DFT results

Compound	Case	Functional	Remark	Standard deviation among samples of the formation energy at the energetically most favorable site, charge +1 [eV]	s.d. across samples of the lowest-energy-site defect formation energy (charge state -1, hydride-only data for charge state -1) [eV]
hydrogen interstitial defect in amorphous In-Ga-Mg oxide of metal composition In:Ga:Mg = 1:1:1	Fermi level at the conduction band edge, relative to ½H₂	HISS	a learned potential made the glass; not checked against measurements	0.29	0.13